Computed values

α-cristobalite SiO2(101) with 4.9 single silanols per nm², surface O atom (bonded to Si, and to Ir of the adsorbate; accepting an H bond from O; 0.5 Å below the adsorbate-free surface's top heavy atom) beside the adsorbed product of the step O-H* + Ir(EtCp)(cod) → O-Ir(cod)* + EtCpH (cod = 1,5-cyclooctadiene), coverage 0.61 per nm²
functional: r2SCAN on r2SCAN+rVV10 geometries
remark: the product may have lower forms
ground-state partial charge on O from Bader analysis: -1.45 e
O Bader charge (core-hole state, incl. hole charge): -0.85 e